First-principles data

r2SCAN run on ordered CaTa0.75Nb0.25N2 [R-3m] finished: volume = 12.0 Å³/atom
Boltzmann equation in r2SCAN run on wollastonite (CaSiO3) [P-1] finished: share of the lattice thermal conductivity that is tunnelling between modes at 600 K by the Boltzmann equation in r2SCAN = 31.00 %, ratio of the best direction's lattice thermal conductivity to the worst's at 600 K by the Boltzmann equation in r2SCAN = 1.75, lattice thermal conductivity in its worst direction at 600 K by the Boltzmann equation in r2SCAN = 2.01 W/(m K), mean width of the phonons, as a share of their frequency, at 600 K by the Boltzmann equation in r2SCAN = 4.30 %, mean lattice thermal conductivity in r2SCAN at 600 K = 2.7 W/(m K)
r2SCAN+U run on Fe2GeO5 [Imm2] finished: energy of formation = -1.74 eV/atom
r2SCAN run on Y-Ga-Pb compound Y5Ga2Pb13 [P4/mmm] finished: shear modulus = 16 GPa, Young's modulus = 44 GPa
r2SCAN run on AuGaO2 (gold gallium oxide) [R-3m], temperature: 300 finished: lattice thermal conductivity along c at 300 K by the Boltzmann equation in r2SCAN = 27.69 W/(m K)
r2SCAN+rVV10 run on MgIn4P4Te [P3m1] finished: energy of formation = -0.42 eV/atom
r2SCAN run on Ca3Zr4TaN8 (calcium zirconium tantalum nitride) [R-3m] finished: density = 6.45 g/cm³, energy above competing phases = 54 meV/atom, cohesive energy = 6.39 eV/atom, states at Fermi level = 0.18 per eV per atom
r2SCAN run on IrP2 (iridium phosphide) [Pbca] finished: bulk modulus = 207 GPa